DFT results

compound; system; method; result
gaseous ZnHEt⁺; doublet, cation of: ethylhydridozinc; ωB97X-D3(BJ); zero-point energy 1.846 eV
gaseous TiCl2(OH); name: dichloro(hydroxo)titanium; ωB97X-D3(BJ); "zero-point energy 0.405 eV; smallest harmonic wavenumber 93 cm⁻¹; highest harmonic vibrational frequency 3986 cm⁻¹"
gaseous SiF3(OAc)⁺; doublet, cation of: (acetato)trifluorosilane; ωB97X-D3(BJ); zero-point energy 1.643 eV
gaseous SiH3(OAc)⁺; doublet, in loosely held pieces, cation of: (acetato)silane; ωB97X-D3(BJ); zero-point energy 1.964 eV
gaseous SiH2(CF3)⁻; singlet, anion of: dihydrido(trifluoromethyl)silicon; ωB97X-D3(BJ); "zero-point energy 0.766 eV; smallest harmonic wavenumber 162 cm⁻¹; highest harmonic vibrational frequency 1995 cm⁻¹"
gaseous TaCl4(OSiH3)⁺; doublet, cation of: tetrachloro(siloxo)tantalum; ωB97X-D3(BJ); zero-point energy 0.959 eV
gaseous TiF4⁺; doublet, cation of: titanium tetrafluoride; ωB97X-D3(BJ); "zero-point energy 0.221 eV; smallest harmonic wavenumber 50 cm⁻¹; highest harmonic vibrational frequency 909 cm⁻¹"
gaseous Ir(CO)(CNMe); name: carbonyl(methyl isocyanide)iridium; ωB97X-D3(BJ); zero-point energy 1.525 eV
gaseous W(PF3)3; name: tris(trifluorophosphine)tungsten; ωB97X-D3(BJ); zero-point energy 0.901 eV
gaseous OiPr⁺; singlet, rearranged, cation of: isopropoxyl radical; ωB97X-D3(BJ); zero-point energy 2.641 eV
gaseous SnH2(OMe); name: dihydrido(methoxo)tin; ωB97X-D3(BJ); "zero-point energy 1.470 eV; smallest harmonic wavenumber 102 cm⁻¹; highest harmonic vibrational frequency 3102 cm⁻¹"
gaseous Sn(OH)(OiPr)⁻; doublet, anion of: hydroxo(isopropoxo)tin; ωB97X-D3(BJ); zero-point energy 2.980 eV